{"compound": "BaCaO6Zr2", "space_group": "I-42m, No. 121", "method": "LDA", "remark": "doubtful: it includes the strain energy of another functional's geometry", "formation energy [eV/atom]": -3.67}
{"compound": "ordered In0.5Ga0.5Sb", "space_group": "F-43m, No. 216", "method": "PBE", "remark": "doubtful: it includes the strain energy of another functional's geometry", "formation energy [eV/atom]": -0.12}
{"compound": "GaAl2Sb3", "space_group": "Cm", "system": "Cm order", "method": "PBE", "formation energy [eV/atom]": -0.16}
{"compound": "C3Si3Sn2Ti2", "space_group": "R3m, No. 160", "method": "TPSS", "remark": "doubtful: it includes the strain energy of another functional's geometry", "formation energy [eV/atom]": 0.19}
{"compound": "MgLa2P2Te", "space_group": "P-6m2", "method": "PET-OMat-S (machine-learned potential)", "formation energy [eV/atom]": -1.07}
{"compound": "ordered Hf0.25Zr0.75S2", "space_group": "I-42m, No. 121", "method": "r²SCAN", "remark": "doubtful: it includes the strain energy of another functional's geometry", "formation energy [eV/atom]": -1.57}
{"compound": "TlGaSeTe", "space_group": "R3m", "method": "RPBE+D3", "formation energy [eV/atom]": -0.29}
{"compound": "InB3O6", "space_group": "C2", "method": "PBEsol", "remark": "doubtful: it includes the strain energy of another functional's geometry", "formation energy [eV/atom]": -2.24}
{"compound": "InPd2Sn", "space_group": "P4/mmm, No. 123", "method": "PBE", "remark": "doubtful: it includes the strain energy of another functional's geometry", "formation energy [eV/atom]": -0.30}
{"compound": "Sn2Si3C4Ge", "space_group": "R3m", "method": "r²SCAN", "remark": "doubtful: it includes the strain energy of another functional's geometry", "formation energy [eV/atom]": 0.24}
{"compound": "ordered ReTe1.5S0.5", "system": "2D sheet", "method": "SevenNet-0 (machine-learned potential)", "remark": "doubtful: it relaxed to a cell whose proportions differ from the given one's by over 8%", "formation energy [eV/atom]": -0.18}
{"compound": "MoNbSSe3", "space_group": "P3m1, No. 156", "method": "r²SCAN+rVV10", "remark": "doubtful: it includes the strain energy of another functional's geometry", "formation energy [eV/atom]": -0.91}
{"compound": "Hg4Se3Te3Zn2", "space_group": "Pm, No. 6", "method": "PBEsol+D3(BJ)", "remark": "doubtful: it includes the strain energy of another functional's geometry", "formation energy [eV/atom]": -0.20}
{"compound": "NbS2Se2Ta", "space_group": "P3m1, No. 156", "method": "PBE+D3(BJ)", "formation energy [eV/atom]": -1.01}
{"compound": "ScNbO4", "space_group": "Cmmm", "method": "PBE", "formation energy [eV/atom]": -3.06}
{"compound": "SiGe3O8", "space_group": "C2", "method": "PBE", "formation energy [eV/atom]": -1.89}